{"formula": "Ba2AuN", "sg": "R3m", "xc": "r2SCAN", "mean electron mass [m_e]": 0.44}